Simulation summary

formula	method	remark	result
H-transfer step from adsorbed NH3 to the Mo(321) surface, NH3* → NH2* + H*	optB88-vdW//rev-vdW-DF2	the same calculation in rev-vdW-DF2 missed its lab check	forward activation barrier from the adsorbed reactant 0.68 eV; transition-state energy referenced to the vapor-phase reactant -0.51 eV
OH_ads → H_ads + O_ads on the (111) surface of platinum	optB88-vdW//rev-vdW-DF2	the same calculation in rev-vdW-DF2 missed its lab check	forward activation barrier from the adsorbed reactant 1.01 eV